Computed values

the Rh–Pb pair (neutral atoms, isolated) (lowest electronic state found, classical scattering by the repulsive part of the potential, by centre-of-mass energy) was studied in scalar-relativistic PBE0 (remark: not checked against measurements), where its cross section for momentum transfer at an energy of 100 eV equals 5.70 Å², its cross section for momentum transfer at an energy of 300 eV equals 3.74 Å², its cross section for momentum transfer at an energy of 1000 eV equals 2.15 Å² and its cross section for momentum transfer at an energy of 3000 eV equals 1.21 Å². Within scalar-relativistic ωB97M-V, the Sc–Kr pair (neutral atoms, isolated) (lowest electronic state found, classical scattering by the repulsive part of the potential, by centre-of-mass energy) (remark: not checked against measurements) is found to have a cross section for momentum transfer at an energy of 100 eV of 4.36 Å², a cross section for momentum transfer at an energy of 300 eV of 2.53 Å², a cross section for momentum transfer at an energy of 1000 eV of 1.23 Å² and a cross section for momentum transfer at an energy of 3000 eV of 0.597 Å². Within scalar-relativistic MP2, the Be–Tl pair (neutral atoms, isolated) (lowest electronic state found, classical scattering by the repulsive part of the potential, by centre-of-mass energy) (remark: not checked against measurements) is found to have a cross section for momentum transfer at an energy of 100 eV of 2.69 Å², a cross section for momentum transfer at an energy of 300 eV of 1.51 Å² and a cross section for momentum transfer at an energy of 1000 eV of 0.687 Å². the As–Y pair (neutral atoms, isolated) (lowest electronic state found, classical scattering by the repulsive part of the potential, by centre-of-mass energy) was studied in scalar-relativistic Hartree-Fock (remark: not checked against measurements), where its cross section for momentum transfer at an energy of 100 eV equals 4.67 Å², its cross section for momentum transfer at an energy of 300 eV equals 2.80 Å², its cross section for momentum transfer at an energy of 1000 eV equals 1.47 Å² and its cross section for momentum transfer at an energy of 3000 eV equals 0.781 Å². Within scalar-relativistic CCSD(T), the Ba–W pair (neutral atoms, isolated) (lowest electronic state found, classical scattering by the repulsive part of the potential, by centre-of-mass energy) (remark: not checked against measurements; less sure, as one determinant describes the pair poorly) is found to have a cross section for momentum transfer at an energy of 100 eV of 5.80 Å² and a cross section for momentum transfer at an energy of 300 eV of 3.79 Å². Within scalar-relativistic LDA, the B–Al pair (neutral atoms, isolated) (lowest electronic state found, classical scattering by the repulsive part of the potential, by centre-of-mass energy) (remark: not checked against measurements) is found to have a cross section for momentum transfer at an energy of 100 eV of 1.65 Å², a cross section for momentum transfer at an energy of 300 eV of 0.802 Å², a cross section for momentum transfer at an energy of 1000 eV of 0.316 Å² and a cross section for momentum transfer at an energy of 3000 eV of 0.105 Å². Within scalar-relativistic ωB97M-V, the Ga–Ag pair (neutral atoms, isolated) (lowest electronic state found, classical scattering by the repulsive part of the potential, by centre-of-mass energy) (remark: not checked against measurements) is found to have a cross section for momentum transfer at an energy of 100 eV of 4.41 Å², a cross section for momentum transfer at an energy of 300 eV of 2.83 Å², a cross section for momentum transfer at an energy of 1000 eV of 1.52 Å² and a cross section for momentum transfer at an energy of 3000 eV of 0.813 Å². Within scalar-relativistic LDA, the Ni–As pair (neutral atoms, isolated) (lowest electronic state found, classical scattering by the repulsive part of the potential, by centre-of-mass energy) (remark: not checked against measurements) is found to have a cross section for momentum transfer at an energy of 100 eV of 3.51 Å², a cross section for momentum transfer at an energy of 300 eV of 2.28 Å², a cross section for momentum transfer at an energy of 1000 eV of 1.24 Å² and a cross section for momentum transfer at an energy of 3000 eV of 0.630 Å². Within scalar-relativistic MP2, the Mn–Br pair (neutral atoms, isolated) (lowest electronic state found, classical scattering by the repulsive part of the potential, by centre-of-mass energy) (remark: not checked against measurements; less sure, as one determinant describes the pair poorly) is found to have a cross section for momentum transfer at an energy of 100 eV of 3.82 Å², a cross section for momentum transfer at an energy of 300 eV of 2.37 Å² and a cross section for momentum transfer at an energy of 1000 eV of 1.26 Å². the B–Ar pair (neutral atoms, isolated) (lowest electronic state found, classical scattering by the repulsive part of the potential, by centre-of-mass energy) was studied in scalar-relativistic CCSD(T) (remark: not checked against measurements), where its cross section for momentum transfer at an energy of 100 eV equals 2.07 Å², its cross section for momentum transfer at an energy of 300 eV equals 1.02 Å², its cross section for momentum transfer at an energy of 1000 eV equals 0.394 Å² and its cross section for momentum transfer at an energy of 3000 eV equals 0.145 Å². Within scalar-relativistic r²SCAN, an isolated pair of neutral Nb atoms (lowest electronic state found, classical scattering by the repulsive part of the potential, by centre-of-mass energy) (remark: not checked against measurements) is found to have a cross section for momentum transfer at an energy of 100 eV of 4.43 Å², a cross section for momentum transfer at an energy of 300 eV of 2.99 Å², a cross section for momentum transfer at an energy of 1000 eV of 1.71 Å² and a cross section for momentum transfer at an energy of 3000 eV of 0.892 Å². the Br–W pair (neutral atoms, isolated) (lowest electronic state found, classical scattering by the repulsive part of the potential, by centre-of-mass energy) was studied in scalar-relativistic Hartree-Fock (remark: not checked against measurements), where its cross section for momentum transfer at an energy of 100 eV equals 5.07 Å², its cross section for momentum transfer at an energy of 300 eV equals 3.19 Å², its cross section for momentum transfer at an energy of 1000 eV equals 1.77 Å² and its cross section for momentum transfer at an energy of 3000 eV equals 0.982 Å². Within scalar-relativistic r²SCAN, an isolated pair of neutral H and W atoms (lowest electronic state found, classical scattering by the repulsive part of the potential, by centre-of-mass energy) (remark: not checked against measurements) is found to have a cross section for momentum transfer at an energy of 100 eV of 1.19 Å², a cross section for momentum transfer at an energy of 300 eV of 0.582 Å², a cross section for momentum transfer at an energy of 1000 eV of 0.225 Å² and a cross section for momentum transfer at an energy of 3000 eV of 0.0834 Å². Within scalar-relativistic MP2, the Cr–Mo pair (neutral atoms, isolated) (lowest electronic state found, classical scattering by the repulsive part of the potential, by centre-of-mass energy) (remark: not checked against measurements; less sure, as one determinant describes the pair poorly; far from CCSD(T), as second order isn't enough) is found to have a cross section for momentum transfer at an energy of 100 eV of 3.46 Å², a cross section for momentum transfer at an energy of 300 eV of 2.31 Å², a cross section for momentum transfer at an energy of 1000 eV of 1.34 Å² and a cross section for momentum transfer at an energy of 3000 eV of 0.693 Å². the Kr–Hf pair (neutral atoms, isolated) (lowest electronic state found, classical scattering by the repulsive part of the potential, by centre-of-mass energy) was studied in scalar-relativistic PBE0 (remark: not checked against measurements), where its cross section for momentum transfer at an energy of 100 eV equals 5.12 Å², its cross section for momentum transfer at an energy of 300 eV equals 3.19 Å², its cross section for momentum transfer at an energy of 1000 eV equals 1.76 Å² and its cross section for momentum transfer at an energy of 3000 eV equals 0.982 Å². the S–Mn pair (neutral atoms, isolated) (lowest electronic state found, classical scattering by the repulsive part of the potential, by centre-of-mass energy) was studied in scalar-relativistic r²SCAN (remark: not checked against measurements), where its cross section for momentum transfer at an energy of 100 eV equals 3.00 Å², its cross section for momentum transfer at an energy of 300 eV equals 1.81 Å², its cross section for momentum transfer at an energy of 1000 eV equals 0.898 Å² and its cross section for momentum transfer at an energy of 3000 eV equals 0.412 Å². an isolated pair of neutral P and Ca atoms (lowest electronic state found, classical scattering by the repulsive part of the potential, by centre-of-mass energy) was studied in scalar-relativistic PBE0 (remark: not checked against measurements), where its cross section for momentum transfer at an energy of 100 eV equals 3.35 Å², its cross section for momentum transfer at an energy of 300 eV equals 1.92 Å², its cross section for momentum transfer at an energy of 1000 eV equals 0.829 Å² and its cross section for momentum transfer at an energy of 3000 eV equals 0.361 Å². Within scalar-relativistic ωB97M-V, the Mo–Xe pair (neutral atoms, isolated) (lowest electronic state found, classical scattering by the repulsive part of the potential, by centre-of-mass energy) (remark: not checked against measurements) is found to have a cross section for momentum transfer at an energy of 100 eV of 5.79 Å², a cross section for momentum transfer at an energy of 300 eV of 3.61 Å², a cross section for momentum transfer at an energy of 1000 eV of 1.96 Å² and a cross section for momentum transfer at an energy of 3000 eV of 1.05 Å². the Li–As pair (neutral atoms, isolated) (lowest electronic state found, classical scattering by the repulsive part of the potential, by centre-of-mass energy) was studied in scalar-relativistic CCSD(T) (remark: not checked against measurements), where its cross section for momentum transfer at an energy of 100 eV equals 1.69 Å², its cross section for momentum transfer at an energy of 300 eV equals 0.873 Å², its cross section for momentum transfer at an energy of 1000 eV equals 0.345 Å² and its cross section for momentum transfer at an energy of 3000 eV equals 0.130 Å². Within scalar-relativistic CCSD(T), an isolated pair of neutral Mn and Zn atoms (lowest electronic state found, classical scattering by the repulsive part of the potential, by centre-of-mass energy) (remark: not checked against measurements; less sure, as one determinant describes the pair poorly) is found to have a cross section for momentum transfer at an energy of 100 eV of 3.52 Å², a cross section for momentum transfer at an energy of 300 eV of 2.09 Å², a cross section for momentum transfer at an energy of 1000 eV of 1.08 Å² and a cross section for momentum transfer at an energy of 3000 eV of 0.569 Å². Within scalar-relativistic LDA, the Ag–Sb pair (neutral atoms, isolated) (lowest electronic state found, classical scattering by the repulsive part of the potential, by centre-of-mass energy) (remark: not checked against measurements) is found to have a cross section for momentum transfer at an energy of 100 eV of 5.33 Å², a cross section for momentum transfer at an energy of 300 eV of 3.52 Å², a cross section for momentum transfer at an energy of 1000 eV of 1.97 Å² and a cross section for momentum transfer at an energy of 3000 eV of 1.08 Å². the Y–La pair (neutral atoms, isolated) (lowest electronic state found, classical scattering by the repulsive part of the potential, by centre-of-mass energy) was studied in scalar-relativistic ωB97M-V (remark: not checked against measurements), where its cross section for momentum transfer at an energy of 100 eV equals 5.71 Å², its cross section for momentum transfer at an energy of 300 eV equals 3.57 Å², its cross section for momentum transfer at an energy of 1000 eV equals 1.92 Å² and its cross section for momentum transfer at an energy of 3000 eV equals 1.03 Å². Within scalar-relativistic LDA, the Al–Se pair (neutral atoms, isolated) (lowest electronic state found, classical scattering by the repulsive part of the potential, by centre-of-mass energy) (remark: not checked against measurements) is found to have a cross section for momentum transfer at an energy of 100 eV of 3.27 Å² and a cross section for momentum transfer at an energy of 300 eV of 1.87 Å². Within scalar-relativistic Hartree-Fock, the P–Ag pair (neutral atoms, isolated) (lowest electronic state found, classical scattering by the repulsive part of the potential, by centre-of-mass energy) (remark: not checked against measurements) is found to have a cross section for momentum transfer at an energy of 100 eV of 3.74 Å², a cross section for momentum transfer at an energy of 300 eV of 2.34 Å², a cross section for momentum transfer at an energy of 1000 eV of 1.21 Å² and a cross section for momentum transfer at an energy of 3000 eV of 0.583 Å².